formula, space group, functional, CIELAB lightness L*, a* value, "CIELAB b* (+ yellow, − blue)", chroma (C*ab)
La₂Pt₅Cu₅, "Pmmm, orthorhombic", r2SCAN, 82, -1, 4, 4